Calculated properties

Crystal & Space group & System & Theory & Remark & Substitution energy [eV] \\
\hline
Mg2SiO4 & P-3m1 & F substituting for O (site 1 of 2), 1 in 24 & PBEsol+D3(BJ) & doubtful: it includes the strain energy of another functional's geometry & 3.03 \\
chalcopyrite CuGaSe2 & I-42d & Ge dopant on a Ga site, substitution level 1/8 & r2SCAN & doubtful: it includes the strain energy of another functional's geometry & 1.83 \\
ZrTaC2 & P4/mmm & Mo substituting for Ta, under -1.6% of biaxial strain in the (001) plane, 1 in 8 & PET-OMAD-S (machine-learned potential) & - & 1.69 \\
BiO3Ru & R3c & Mg dopant on a Bi site, substitution level 1/6 & AM05 & doubtful: it includes the strain energy of another functional's geometry & -2.52 \\
WMoSeTe3 & P3m1 & Sb substituting for Se, 1 in 4 & optB88-vdW & doubtful: it includes the strain energy of another functional's geometry & 1.63 \\
rock-salt ZrN & Fm-3m & P substituting for N, 1 in 16 & PBEsol & - & 3.34 \\
GeBi4Te7 & P-3m1 & Sb substituting for Te (site 2 of 4), 1 in 21 & SevenNet-0 (machine-learned potential) & doubtful: it includes the strain energy of another functional's geometry & 0.82 \\
SiTa2 & I4/mcm & As dopant on a Si site, substitution level 1/8 & PBE & doubtful: it includes the strain energy of another functional's geometry & 0.95 \\
Ag3In2Sn & P4/mmm & Cd dopant on an In site, substitution level 1/8 & PBEsol & doubtful & -0.18 \\
PdNiGeSi & Pm & Al substituting for Ge (next to 2 Ge, 2 Ni and 4 Pd), 1 in 8 & PBEsol & - & -0.53 \\
Al4As3P & Amm2 & Sb dopant on an As site (site 2 of 2), substitution level 1/12 & vdW-DF2 & doubtful: it includes the strain energy of another functional's geometry & 1.11 \\
GaInN2 & R3m & C dopant on a N site (next to 1 Ga and 3 In), substitution level 1/14 & MACE-MPA-0 (machine-learned potential) & - & 2.13 \\
AlGa2P3 & P3m1 & Zn dopant on a Ga site (site 1 of 2), substitution level 1/8 & PBE & doubtful: it includes the strain energy of another functional's geometry & 0.96 \\
N3Ti2V & I4/mmm & Co dopant on a vanadium site, substitution level 1/5 & r2SCAN & - & 3.02 \\
HfSiC2 & R3m & Y substituting for Hf, under +2.25% of biaxial strain in the (0001) plane (on the ordered crystal's own axes), 1 in 7 & LDA & doubtful: it includes the strain energy of another functional's geometry & 1.79 \\
PdSSe & P2_1/c & N dopant on a S site, substitution level 1/8 & r2SCAN & doubtful: it includes the strain energy of another functional's geometry & 2.40 \\
CaGaGe & P6_3/mmc & As dopant on a Ge site, substitution level 1/12 & SevenNet-l3i5 (machine-learned potential) & - & -0.43 \\
Al6As2PSb3 & P3m1 & Si dopant on a Sb site (site 3 of 3), substitution level 1/12 & r²SCAN+D4 & doubtful: it includes the strain energy of another functional's geometry & 0.86 \\
CoCu2Ni & P4mm & Au dopant on a Cu site (next to 8 Cu and 4 Ni), -3.6% (001) epitaxial strain, dopant fraction 1/18 & r2SCAN & doubtful: it includes the strain energy of another functional's geometry & 0.64 \\
elpasolite Cs2LiYCl6 & Fm-3m & Tl substituting for Cs, 1 in 8 & r2SCAN & - & 2.54 \\
FeNbSe4 & P-6m2 & Ni substituting for Fe, 1 in 4 & LDA & doubtful: it includes the strain energy of another functional's geometry & 0.55 \\
NbSiAs & P4/nmm & V substituting for Nb, 1 in 8 & PBEsol & - & 0.65 \\
SiSn7 & P-43m & C dopant on a Si site, substitution level 1/4 & PET-OMat-S (machine-learned potential) & - & 2.58 \\
alpha-CdIn2Se4 & - & S dopant on a Se site, substitution level 1/16 & LDA & - & -0.24 \\